With r²SCAN-L, we obtain for the lanthanum nickel copper silicide LaNiCuSi2 in I-4m2 a DOS within ~0.2 eV of E_F of 0.445 states/eV per atom.

Calculations on a (110)-oriented surface of Ti-Nb-W-Al compound TiNbWAl in F-43m (6.7 Å thick) with DFT (PBEsol) yield a DOS within ~0.2 eV of E_F of 0.798 states/eV per atom.